Q: What does mBJ give for a neutral H interstitial in SnC (space group P63mc) (32-atom cell) (remark: doubtful)?
A: The M_tot per cell is 0.000 Bohr magnetons and the maximum spin magnetic moment on a single atom is 0.000 Bohr magnetons.

Q: What does SCAN give for P replacing O (P(O)) in rhombohedral NiO (space group R-3m) (1-in-14 replacement) (remark: doubtful)?
A: The M_tot per cell is 0.000 Bohr magnetons and the maximum spin magnetic moment on a single atom is 1.569 Bohr magnetons.

Q: What does DFT-PBEsol give for Fe replacing Cu (Fe(Cu)) in tetragonal AlCoCuRu (space group I-4m2) (1-in-8 replacement) (remark: doubtful)?
A: The M_tot per cell is 12.98 Bohr magnetons.

Q: What does DFT-PBEsol give for a neutral F vacancy (V(F)) (10-fold site) in rhombohedral CaF4Sr (space group R-3m) (24 atoms per supercell)?
A: The M_tot per cell is 1 Bohr magnetons and the maximum spin magnetic moment on a single atom is 0.041 Bohr magnetons.

Task: estimate the DFT-PBEsol result for As replacing S (As(S)) in monoclinic BaS2 (space group C2/c) (x_As = 25%) (remark: doubtful).
Answer: M_tot per cell 0.254 Bohr magnetons and maximum spin magnetic moment on a single atom 0.152 Bohr magnetons

Task: estimate the DFT-PBEsol result for Bi replacing Si (Bi(Si)) in β-N4Si3 (1-in-12 replacement) (remark: doubtful).
Answer: M_tot per cell 0.499 Bohr magnetons and maximum spin magnetic moment on a single atom 0.093 Bohr magnetons

Task: estimate the rev-vdW-DF2 result for a neutral Mo vacancy (V(Mo)) in 2H-MoS2 (space group P63/mmc) (24 atoms per supercell) (remark: doubtful: the moment doesn't fit the electron count, so bands are partly filled on this k-mesh).
Answer: M_tot per cell 1.872 Bohr magnetons and maximum spin magnetic moment on a single atom 0.236 Bohr magnetons

Q: What does DFT-PBE give for a neutral Se-on-As antisite in Tl3AsSe3 (space group R3m) (28-atom cell) (remark: doubtful: the moment doesn't fit the electron count, so bands are partly filled on this k-mesh)?
A: The M_tot per cell is 0.750 Bohr magnetons and the maximum spin magnetic moment on a single atom is 0.115 Bohr magnetons.

Q: What does LAK give for a neutral W vacancy (V(W)) (next to 3 Se and 3 Te) in trigonal SeTe3W2 (space group P3m1) (24 atoms per supercell) (remark: doubtful: the moment doesn't fit the electron count, so bands are partly filled on this k-mesh)?
A: The M_tot per cell is 1.507 Bohr magnetons and the maximum spin magnetic moment on a single atom is 0.369 Bohr magnetons.

Task: estimate the DFT (LDA) result for a neutral Pb vacancy (V(Pb)) (site 2 of 3) in monoclinic Pb5S3Se2 (space group C2/m) (30 atoms per supercell).
Answer: M_tot per cell 0.000 Bohr magnetons and maximum spin magnetic moment on a single atom 0.000 Bohr magnetons

Task: estimate the LAK result for Fe replacing Sn (Fe(Sn)) (site 1 of 2) in tetragonal Ba2O9Sn3Sr (space group P4/mmm) (1-in-6 replacement) (remark: doubtful).
Answer: M_tot per cell 4 Bohr magnetons

Task: estimate the mBJ result for Sn replacing Mn (Sn(Mn)) in monoclinic LiMnO2 (space group P2/c) (1-in-8 replacement).
Answer: M_tot per cell 3 Bohr magnetons and maximum spin magnetic moment on a single atom 3.820 Bohr magnetons

Q: What does DFT-PBEsol give for a neutral P vacancy (V(P)) in monoclinic MgO10P2Ti2 (space group P21/c) (30 atoms per supercell)?
A: The M_tot per cell is 1 Bohr magnetons and the maximum spin magnetic moment on a single atom is 0.381 Bohr magnetons.

Q: What does PBE+D3(BJ) give for Ta replacing Sn (Ta(Sn)) (site 1 of 2) in trigonal PtS4Sn (space group P3m1) (1-in-6 replacement) (remark: doubtful)?
A: The M_tot per cell is 0.228 Bohr magnetons and the maximum spin magnetic moment on a single atom is 0.073 Bohr magnetons.

Q: What does WC give for the neutral C interstitial (C(i)) in rhombohedral AsBrCr (space group R3m) (24 atoms per supercell)?
A: The M_tot per cell is 17.99 Bohr magnetons and the maximum spin magnetic moment on a single atom is 2.196 Bohr magnetons.

Task: estimate the DFT (r2SCAN) result for Ta replacing Zr (Ta(Zr)) (site 2 of 2) in tetragonal HfO8Zr3 (space group P-4m2) (x_Ta = 16.7%).
Answer: M_tot per cell 1 Bohr magnetons and maximum spin magnetic moment on a single atom 0.701 Bohr magnetons